DFT results

Calculations on tetragonal Li$_{2}$TlVSe$_{4}$ (space group I$\bar{4}$2m) with r²SCAN+rVV10 yield a calculated E$_{g}$^dir of 0.94 eV and a calculated energy gap including spin-orbit interaction of 0.83 eV. With r2SCAN, we obtain for CoHC5O4 (space group C2/m) an effective mass of holes at an angle of 11° to [101] of 5.6 m0, a b-axis hole mass m$_{h}$,b of 8.2 m0 and an effective mass of holes at an angle of 7° to [10$\bar{1}$] of 11 m0. With r2SCAN, we obtain for tetragonal Ti$_{5}$VFe$_{4}$ (space group P4/mmm) a Ti 3d partial density of states at the Fermi level per eV per Ti atom of 0.46, a V 3d partial density of states at the Fermi level per eV per V atom of 0.86 and a Fe 3d partial density of states at the Fermi level per eV per Fe atom of 0.18. Calculations on monoclinic Am(SO$_{4}$)(OH) (space group P2$_{1}$/c) with r2SCAN yield a number of 6d electrons per americium atom in filled states of 1.1, a centroid of the occupied Am 6d PDOS (E$_{VBM}$ = 0) of -5.32 eV, a number of 5f electrons per americium atom in filled states of 6.2, a centroid of the occupied Am 5f PDOS (E$_{VBM}$ = 0) of -0.52 eV, a number of 1s electrons per hydrogen atom in filled states of 0.3 and a centroid of the occupied H 1s PDOS (E$_{VBM}$ = 0) of -6.51 eV. Calculations on cubic Ti$_{2}$MoPd (space group Fm$\bar{3}$m) with r2SCAN yield a spectral reflectance R(λ) at 450 nm of 65 %, a spectral reflectance R(λ) at 550 nm of 59 %, a spectral reflectance R(λ) at 633 nm of 56 % and a spectral reflectance R(λ) at 650 nm of 57 %. Calculations on C24H34N2O12 (space group P-1) with r²SCAN+rVV10 yield a ΔE(VB1–VB2) of 0.21 eV. With r2SCAN, we obtain for orthorhombic YSc$_{2}$In (space group Immm) a mean atomic volume of 25.9 A^3/atom. Calculations on orthorhombic KGe$_{2}$N$_{3}$ (space group Cmc2$_{1}$) with r2SCAN yield a number of 2p electrons per nitrogen atom in filled states of 4.4 and a centroid of the occupied N 2p PDOS (E$_{VBM}$ = 0) of -2.92 eV. With r2SCAN, we obtain for orthorhombic K$_{2}$O$_{2}$ (potassium peroxide) (space group Cmce) an electric field gradient V$_{zz}$ at K of 3.41 ×10²¹ V/m², an asymmetry parameter of the electric field gradient at K of 0.57, an absolute value of eQV_zz/h at the potassium nucleus of 4.97 MHz, a frequency of the uppermost K NQR line of 2.61 MHz, an electric field gradient V$_{zz}$ at O of 29.9 ×10²¹ V/m² and an asymmetry parameter of the electric field gradient at O of 0.06. With r²SCAN+rVV10, we obtain for rhombohedral (S$_{8}$)$_{3}$(AsI$_{3}$) (space group R3m) a shear modulus G of 6.9 GPa, an elastic modulus (E) of 17.3 GPa, a ν of 0.25, a mass per unit volume of 2.68 g/cm^3, a bulk modulus (K) of 11.0 GPa and a universal anisotropy index (5G_V/G$_{R}$ + K$_{V}$/K$_{R}$ − 6) of 0.39. With r2SCAN, we obtain for tetragonal La$_{4}$Sn$_{2}$Sb (space group I$\bar{4}$2d) a number of 5d electrons per lanthanum atom in filled states of 2.0, a centre of gravity of the occupied La 5d states with respect to the Fermi energy of -1.97 eV, a number of 4f electrons per lanthanum atom in filled states of 0.1, a centre of gravity of the occupied La 4f states with respect to the Fermi energy of -1.43 eV, a number of 5s electrons per tin atom in filled states of 1.4 and a centre of gravity of the occupied Sn 5s states with respect to the Fermi energy of -7.00 eV. With r2SCAN, we obtain for rhombohedral Rb$_{2}$Hf$_{3}$OF$_{12}$ (space group R$\bar{3}$m) an E above hull of 0.0 meV atom⁻¹, an atomisation energy per atom of 5.80 eV atom⁻¹, a mass per unit volume of 6.20 g/cm^3 and a ΔH$_{f}$ (incl. SOC) of -3.909 eV atom⁻¹. With HSE06, we obtain for cubic GaV$_{4}$S$_{8}$ a m$_{e}$* of 0.71 m0. With r2SCAN, we obtain for BaAl2Si2 (space group Pnma) an absorptive part of the interband relative permittivity at 3 eV of 28 and an absorptive part of the interband relative permittivity at 5 eV of 7.6. Calculations on tetragonal Fe$_{14}$ZnSi (space group P4/mmm) with r2SCAN yield a worst-axis ρ$_{0λ}$ of 13.1 ×10⁻¹⁶ Ω m² and a spin polarisation of the current of 70 %. With r2SCAN, we obtain for YIr2GaSi (space group P4/nmm) an absorptive part of the interband relative permittivity at 0.5 eV of 50, an absorptive part of the interband relative permittivity at 0.75 eV of 24, an absorptive part of the interband relative permittivity at 1 eV of 27, an absorptive part of the interband relative permittivity at 1.25 eV of 13, an absorptive part of the interband relative permittivity at 1.5 eV of 19 and an absorptive part of the interband relative permittivity at 2 eV of 17. With HSE06, we obtain for Rb2ScPuO6 (space group Fm-3m) a calculated E$_{g}$^dir of 2.84 eV. Calculations on tetragonal Li$_{2}$Mg$_{2}$PdAuGa$_{2}$ (space group P$\bar{4}$m2) with r2SCAN yield an average QTAIM atomic volume of Li of 3.5 Å^3, an average QTAIM atomic volume of Mg of 6.2 Å^3, an average QTAIM atomic volume of Pd of 29.1 Å^3, an average QTAIM atomic volume of Au of 32.9 Å^3 and an average QTAIM atomic volume of Ga of 21.2 Å^3. Calculations on orthorhombic Ti$_{6}$Ge$_{5}$ (space group Ibam) with r2SCAN yield a second-order elastic constant C$_{11}$ of 273 GPa, a second-order elastic constant C$_{12}$ of 90.7 GPa, a second-order elastic constant C$_{13}$ of 69.2 GPa, a second-order elastic constant C$_{22}$ of 292 GPa, a second-order elastic constant C$_{23}$ of 61.7 GPa and a second-order elastic constant C$_{33}$ of 247 GPa. With r2SCAN, we obtain for monoclinic ordered Cs$_{0.4}$Na$_{0.6}$H (space group C2/m) a mean atomic volume of 21.5 A^3/atom. Calculations on ZrTiCS (space group P63mc) with r2SCAN yield an unscreened intraband plasma energy of 2.90 eV, a minimum unscreened plasma energy over polarizations of 2.25 eV, a lowest plasmon frequency of 21.16 eV, a solar absorptivity of the opaque material of 48 %, a T$_{vis}$ of a 10 nm film of 39 % and a hyperbolic window width of 0.00 eV. With r²SCAN+rVV10, we obtain for monoclinic Tl$_{5}$TaSe$_{6}$ (space group C2/m) an unscreened intraband plasma energy of 2.03 eV, a minimum unscreened plasma energy over polarizations of 1.68 eV, a lowest plasmon frequency of 12.48 eV, a solar absorptivity of the opaque material of 60 %, a T$_{vis}$ of a 10 nm film of 38 % and a hyperbolic window width of 0.28 eV. Calculations on triclinic C$_{18}$H$_{28}$CuN$_{6}$O$_{10}$ (space group P$\bar{1}$) with r²SCAN+rVV10 shifted to the HSE06 gap yield an index of refraction at 15° to the b-axis for a wavelength of 589 nm of 1.51, a principal refractive index at 589 nm (19° from a) of 1.80 and a n at 589 nm along the indicatrix axis 15° from the crystallographic c axis of 1.91. Calculations on orthorhombic YCo$_{2}$AlC (space group Cmcm) with r2SCAN yield a NN Co–C separation of 1.73 Å, a NN Co–Al separation of 2.40 Å and a NN Y–C separation of 2.61 Å.